Computed values

Within r2SCAN+SOC, the (100) surface of BaZnAl3 (I-4m2, tetragonal) (slab thickness = 13.4 Å) (remark: doubtful: the k-mesh, or the interpolation on it, may be too coarse) is found to have a density of states within about 0.2 eV of the Fermi energy of 0.425 states/eV per atom.